Simulation summary

According to harmonic transition-state theory on RPBE//rev-vdW-DF2, the reaction Rh(EtCp)(CO)2* → Rh(cyclo[C(CHCH3)CHCHCHCH])(CO)2* + H* on Rh(111) precovered with 5.7 NH per nm² (lateral cell area: 1.57 nm²) (remark: may be too fast, as any rise to the separated fragments isn't counted) has a log10 of the forward rate constant in s⁻¹ (200 °C) of 1.9, a log10 of the forward rate constant in s⁻¹ (300 °C) of 3.8, a log10 of the forward rate constant in s⁻¹ (400 °C) of 5.1 and a log10 of the reaction probability per collision from the gas (300 °C, if the layer doesn't block it) of -14.5.
At the HSE06 on r2SCAN geometries level, a Ga atom (bonded to 5 O; 2.92 Å from the defect) at interstitial H (charge -1; as a hydroxyl; nearest metals Ga at 2.5 Å, Ga at 2.6 Å, Ga at 2.9 Å, Ga at 3.2 Å and Ga at 3.2 Å) in amorphous Ga2O3 (remark: such values missed their lab check; a learned potential made the glass; it may ionize in a larger cell; metals trap two of the electrons) shows a quadrupole coupling C_Q of ⁷¹Ga of 27.2 MHz.
At the PBEsol ΔSCF on r2SCAN+rVV10 geometries level, an F atom (bonded to Si of the surface; F-surface Si 1.63 Å) of reacted F2 (split into 2 × F (on Si)) on dimerized (100) surface of Si₀.₅Ge₀.₅ with (2×1) periodicity and one chlorine atom adsorbed on each dimer atom (coverage 0.82 × 10¹⁴ cm⁻²) (remark: one random arrangement of the alloy; other products may be lower) shows a core-level F 1s binding energy (from the vacuum level of the adsorbate-free surface, calibrated to one measured line) of 691.39 eV.
At the LC-ωPBE-D3(BJ)/SMD//B3LYP-D4 level, HF-induced splitting of Ga(OH)₂(H₂O)-NHGa(OH)₂(H₂O) (GaN model cluster) at its Ga–N bond with H₃O⁺ as co-reactant under aqueous conditions (reactants plus 3 explicit H2O, preformed etchant complex conc. 1 M, incoming group attaches to the metal first) (remark: this method missed its lab check; the change with temperature is unreliable; rough, as its top isn't a saddle; the metal has fewer neighbors than in many solids, so may react far more easily than its film; the metal may hold too few waters; ωB97M-V's barriers on metals are below measured ones; forms with a further bridge, which can be much lower, were left out) shows a log10 of the Eyring rate per bond in s⁻¹ (80 °C, 1 mol/L of preassociated etchant) of 3.0.
At the rev-vdW-DF2 level, the band of the symmetric N-C stretch of CH3 bonded to N (mixed with the rock of CH3 bonded to N; the higher in wavenumber of 2 such; 2 modes per cell) at the reacting site after the step HfCp(NMe2)3 → Hf(C5H5)(NMe2)2* + NMe2* on clean Si(100)-p(2×2) with buckled dimers (A_cell = 1.2 nm²) (remark: the product may have lower forms) shows a mean length of the stretching bonds of 1.457 Å.
At the r2SCAN molecular dynamics level, the recoil ejection of F from the surface of (001) face of monoclinic HfO₂, reconstructed while bare and then modified by replacing O with 2 F at 5.7 per nm² (outward normal impulse on an outermost fluorine atom bound to 1 surface hafnium atom, recoil energy 8.017 eV, one trajectory in a 1.06 nm² simulation cell at 0 K) (remark: the fragment may still share charge with the slab where its flight was stopped) shows a gain in potential energy (at 6.17 fs) of 1.48 eV, a gain in potential energy (at 13.24 fs) of 3.24 eV, a gain in potential energy (at 20.08 fs) of 4.31 eV, a gain in potential energy (at 29.55 fs) of 5.24 eV, a gain in potential energy (at 40.37 fs) of 5.77 eV and a gain in potential energy (at 50.21 fs) of 5.96 eV.
At the non-spin-polarized r2SCAN+rVV10//rev-vdW-DF2 in VASP level, the reaction CH2NH* → CH2N* + H* on C54-TiSi2(131) (remark: the same calculation in rev-vdW-DF2 missed its lab check; these minima needn't be the lowest) shows a forward barrier from the local minimum just before the transition state of 1.236 eV and a reverse barrier from the local minimum just after the transition state of 0.530 eV.
At the harmonic transition-state theory on r2SCAN+rVV10//rev-vdW-DF2 level, the SiH₂I₂* → SiH₂I* + I* elementary reaction on Si-terminated CoSi₂ ((111) facet) with an I precoverage of 6.3 per nm² (lateral cell area: 1.12 nm²) (remark: the same calculation in rev-vdW-DF2 missed its lab check on clean surfaces' barriers; the layer has a lower arrangement that the search missed; a lower path may have been missed) shows a log10 of the forward rate constant in s⁻¹ (200 °C) of -0.3, a log10 of the forward rate constant in s⁻¹ (300 °C) of 1.9, a log10 of the forward rate constant in s⁻¹ (400 °C) of 3.5 and a log10 of the reaction probability per collision from the gas (300 °C, if the layer doesn't block it) of -9.6.